Simulation summary

When a vacant Mo site (Va_{Mo}) in Bi10Mo3O24 in C2, #5 (site 4c at 0.13 0.96 0.93, in the growth that favours it most) is calculated with r²SCAN with HSE06 band edges (remark: further charges may be stable; From another starting structure this defect rearranged the whole cell, so a lower form exists, its energies are upper limits, and its levels may be wrong), the formation energy with Fermi level in mid gap is 4.26 eV.

When ordered BeTe0.5Se0.5 in I-42d, #122 is calculated with r²SCAN, the nearest neighbours (Be–Se) is 2.26 Å and the nearest neighbours (Be–Te) is 2.43 Å.

We ran r²SCAN on the (011) surface of BaMg5Ag2 in Immm, #71 (Ba-terminated, with Mg beneath and, on the other side, Mg-terminated, with Ag beneath) and found that its mean surface energy is 0.78 J/m² and its mean tensile surface stress averaged over directions is 0.3 N/m.

When a disordered solid solution of GeSeS in I-42d, #122 is calculated with r²SCAN+rVV10, the mean nearest neighbour distances (Ge–Se) is 2.36 Å and the mean nearest neighbour distances (Ge–S) is 2.23 Å.

We ran r²SCAN on a small electron polaron in ternary skutterudite Ge3Ir2S3 in R-3, #148 (remark: no self-trapped carrier was found) and found that its trapping energy is 0.00 eV.

When the (10-14) surface of ScHfN2 in R-3m, #166 (ScHfN2-terminated, with ScHfN2 beneath) is calculated with r²SCAN, the surface energy is 1.6 J/m2.

We ran r²SCAN+rVV10 on the (001) surface of CaHI (calcium hydride iodide) in P4/nmm, #129 (I-terminated, with Ca beneath, from the bulk band edges) and found that its electron affinity is 2.8 eV.

When interstitial Sr in rock-salt SrS in Fm-3m (in the growth that favours it most) is calculated with r²SCAN+rVV10 with HSE06 band edges (remark: further charges may be stable), the formation energy with Fermi level in mid gap is 2.08 eV.

When a vacant Cu site (Va_{Cu}) in Cu2CdSiTeSe3 in Cm, #8 is calculated with r²SCAN with HSE06 band edges, the transition level above valence band (0/-1) is 0.06 eV and the transition level below conduction band (0/-1) is 1.32 eV.

When Se vacancy in TmAgSe2 in P212121 (site 4a at 0.23 0.58 0.73) is calculated with HSE06 (remark: further charges may be stable; 4f levels left out), the transition level above valence band (+2/0) is 0.75 eV and the transition level below conduction band (+2/0) is 1.30 eV.

When Nb3AlC2 in P6_3/mmc, #194 is calculated with r²SCAN, the volume is 13 Å³/atom.

We ran r²SCAN with HSE06 band edges on Co on Y's site in Y4Al2O9 in P21/c (site 4e at 0.28 0.09 0.81) and found that its unpaired electrons (charge +2) is 2, its unpaired electrons (charge +1) is 3, its unpaired electrons (charge 0) is 4, its unpaired electrons (charge -1) is 3, its unpaired electrons (charge -2) is 2 and its unpaired electrons (charge -3) is 1.